Calculated properties

formula	symmetry	case	functional	remark	result
Mn₂Cu₂Ca₃Sb₄	P3̄m1, #164	neutral Ca-site vacancy (V_Ca) (9-fold site), 33-atom supercell	DFT-PBEsol	-	mean outward shift of the defect site's first shell of neighbours -0.042 Å; largest shift of a host atom 0.098 Å
PbIr₂Y₅	Fmmm, #69	neutral Y-site vacancy (V_Y) (site 2 of 3), 32-atom supercell	DFT-r2SCAN	-	mean outward shift of the defect site's first shell of neighbours 0.179 Å; largest shift of a host atom 0.566 Å
In₁₂AgMg₃	P4/mmm, #123	neutral Mg-site vacancy (V_Mg) (site 1 of 2), 32-atom supercell	DFT-r2SCAN	-	mean outward shift of the defect site's first shell of neighbours -0.052 Å; largest shift of a host atom 0.105 Å
Sn₃PbTe₄	Cmmm, #65	neutral Te-on-Sn antisite (Te_Sn) (site 1 of 2), 32-atom supercell	DFT-r2SCAN	-	mean outward shift of the defect site's first shell of neighbours 0.040 Å; largest shift of a host atom 0.274 Å
Si₅C₇	Pmm2, #25	neutral Si-site vacancy (V_Si) (site 2 of 5), 48-atom supercell	DFT-r2SCAN	doubtful: the result may have an error that comes from the set-up or the analysis	mean outward shift of the defect site's first shell of neighbours 0.320 Å
FrCoBr3	P63/mmc	neutral Co vacancy, 30-atom cell	DFT-r2SCAN	-	mean outward shift of the defect site's first shell of neighbours 0.166 Å; largest shift of a host atom 0.290 Å
La4BiTe7	P-4m2	neutral Bi-on-Te antisite (site 4 of 5), 24-atom cell	DFT-r2SCAN	-	mean outward shift of the defect site's first shell of neighbours -0.011 Å; largest shift of a host atom 0.054 Å
NiPt₄Sr₂Si₃	P4̄m2, #115	neutral Si-site vacancy (V_Si) (5-fold site), 30-atom supercell	DFT-r2SCAN	-	mean outward shift of the defect site's first shell of neighbours 0.155 Å; largest shift of a host atom 0.608 Å
Pd₂LuSi₂	I4/mmm, #139	neutral Pd-site vacancy (V_Pd), 25-atom supercell	DFT-r2SCAN	-	mean outward shift of the defect site's first shell of neighbours -0.101 Å; largest shift of a host atom 0.101 Å
SnGe₃Se₈	C2, #5	neutral Ge-site vacancy (V_Ge) (site 1 of 2), 36-atom supercell	DFT-HSE06	-	mean outward shift of the defect site's first shell of neighbours -0.599 Å; largest shift of a host atom 2.238 Å
lithium indium diphosphate	P2₁, #4	neutral O-site vacancy (V_O) (site 2 of 7), 44-atom supercell	DFT-HSE06	-	mean outward shift of the defect site's first shell of neighbours -0.339 Å; largest shift of a host atom 1.036 Å
ZnRh₂Ir	I4̄m2, #119	neutral Rh-on-Zn antisite (Rh_Zn), 32-atom supercell	DFT-r2SCAN	-	mean outward shift of the defect site's first shell of neighbours -0.004 Å; largest shift of a host atom 0.017 Å
CrMoTa₄	P4/mmm, #123	neutral Mo-site vacancy (V_Mo), 24-atom supercell	DFT-r2SCAN	-	mean outward shift of the defect site's first shell of neighbours -0.028 Å; largest shift of a host atom 0.036 Å
Cu₂Ni₇	P6̄2m, #189	neutral Ni-on-Cu antisite (Ni_Cu), 27-atom supercell	DFT-r2SCAN	-	mean outward shift of the defect site's first shell of neighbours -0.016 Å; largest shift of a host atom 0.021 Å
In₃AuPd₄	P4/mmm, #123	neutral Au-on-In antisite (Au_In) (site 2 of 3), 32-atom supercell	DFT-r2SCAN	doubtful: the result may have an error that comes from the set-up or the analysis	mean outward shift of the defect site's first shell of neighbours 0.002 Å
In₆P₅As	C2, #5	neutral In-site vacancy (V_In) (site 1 of 3), 36-atom supercell	DFT-r2SCAN	-	mean outward shift of the defect site's first shell of neighbours -0.213 Å; largest shift of a host atom 0.239 Å
lead selenide	P3̄m1, #164	neutral Se-on-Pb antisite (Se_Pb), 36-atom supercell	DFT-r2SCAN	doubtful: the cell's symmetry or starting geometry may have kept it from a lower structure	mean outward shift of the defect site's first shell of neighbours 0.052 Å; largest shift of a host atom 0.204 Å
Al₂Co₉Nb	P4/mmm, #123	neutral Co-site vacancy (V_Co) (site 2 of 4), 48-atom supercell	DFT-PBEsol	-	mean outward shift of the defect site's first shell of neighbours -0.031 Å; largest shift of a host atom 0.119 Å
Ca2Pt2Ge	Fdd2	neutral Ge vacancy, 30-atom cell	DFT-r2SCAN	-	mean outward shift of the defect site's first shell of neighbours 0.006 Å; largest shift of a host atom 0.112 Å
Ni₂Y₅Te	Fmmm, #69	neutral Ni-site vacancy (V_Ni), 32-atom supercell	DFT-r2SCAN	-	mean outward shift of the defect site's first shell of neighbours 0.066 Å; largest shift of a host atom 0.118 Å
TaMo15	Pm-3m	neutral Mo vacancy (site 3 of 4), 32-atom cell	DFT-r2SCAN	-	mean outward shift of the defect site's first shell of neighbours -0.008 Å; largest shift of a host atom 0.032 Å
NiC2O4	P21/c	neutral O vacancy (2-fold site), 28-atom cell	DFT-r2SCAN	not the ground state	mean outward shift of the defect site's first shell of neighbours -0.198 Å; largest shift of a host atom 0.284 Å
GaZn₂Nb	P4/mmm, #123	neutral Ga-site vacancy (V_Ga), 32-atom supercell	DFT-r2SCAN	-	mean outward shift of the defect site's first shell of neighbours -0.048 Å; largest shift of a host atom 0.100 Å
Ir₆Nb₇	R3̄m, #166	neutral Ir-site vacancy (V_Ir), 52-atom supercell	DFT-r2SCAN	-	mean outward shift of the defect site's first shell of neighbours -0.027 Å; largest shift of a host atom 0.224 Å
Al₄In₃P₂As₅	Cm, #8	neutral P-on-As antisite (P_As) (site 4 of 5), 42-atom supercell	DFT-r2SCAN	-	mean outward shift of the defect site's first shell of neighbours -0.061 Å; largest shift of a host atom 0.063 Å
Al₃Co	P1̄, #2	neutral Co-on-Al antisite (Co_Al) (site 1 of 7), 32-atom supercell	DFT-r2SCAN	doubtful: a label or description may not fit the structure that was computed	mean outward shift of the defect site's first shell of neighbours 0.039 Å
β-KP₂SbSe₆	P2₁, #4	neutral P-site vacancy (V_P) (site 2 of 2), 40-atom supercell	DFT-HSE06	-	mean outward shift of the defect site's first shell of neighbours -0.373 Å; largest shift of a host atom 1.589 Å
ZnWNb₆	I4/mmm, #139	neutral Nb-site vacancy (V_Nb) (8-fold site), 32-atom supercell	DFT-r2SCAN	-	mean outward shift of the defect site's first shell of neighbours -0.052 Å; largest shift of a host atom 0.072 Å
MgP₂	Pna2₁, #33	neutral Mg-site vacancy (V_Mg), 48-atom supercell	DFT-r2SCAN	-	mean outward shift of the defect site's first shell of neighbours -0.017 Å; largest shift of a host atom 0.193 Å
Ag₂BaGeSSe₃	P1, #1	neutral Ag-site vacancy (V_Ag) (site 1 of 2), 32-atom supercell	DFT-r2SCAN	-	mean outward shift of the defect site's first shell of neighbours 0.076 Å; largest shift of a host atom 0.414 Å
InMg₃	P6₃/mmc, #194	neutral Mg-site vacancy (V_Mg), 24-atom supercell	DFT-r2SCAN	-	mean outward shift of the defect site's first shell of neighbours -0.048 Å; largest shift of a host atom 0.132 Å
Sn₂Ge₂STe₃	R3m, #160	neutral Ge-site vacancy (V_Ge) (next to 3 S and 3 Te), 32-atom supercell	DFT-r2SCAN	-	mean outward shift of the defect site's first shell of neighbours 0.030 Å; largest shift of a host atom 0.570 Å